Ti_Al at the CSL interface between NiAl(110) and bilayer graphene, energetically most stable site, solute density 1 per 1.04 nm², commensurate at 9:20 surface cells, rotated through 30°, graphene lattice strained by 0.8% and -1.2%; r2SCAN+rVV10 (remark: an idealized interface, with no sites tried inside the graphene); distance from the Ti solute to the nearest Ni atom: 2.38 Å; distance from the Ti solute to the nearest Al atom: 2.87 Å; Ti solute charge from Bader analysis: 1.40 e; Ti solute Voronoi volume: 11.7 Å³